crystal & symmetry & method & lowest Γ-point phonon frequency excluding acoustic modes (imaginary reported as negative) [cm-1] \\
\hline
GeBiSbTe4 & R3m & LDA & 36.49 \\